Crystal, Symmetry, System, expt., Method, net spin moment [μ_B/atom]
tetragonal CuMn2InS4, "I-42m, #121", -, -, PBEsol, 0.00
orthorhombic VPt3, "Fmmm, #69", -, "VPt3 (Cu3Au type, Pm-3m): saturation moment per atom 0.0253 μB (atomically ordered)", PBEsol+SOC, 0.14
tetragonal YCo2Ag, "P4/mmm, #123", on the lattice of ScCo2Ag, -, r2SCAN+SOC, 0.41
MnCo4Ga3, R-3m, -, -, LDA, 0.55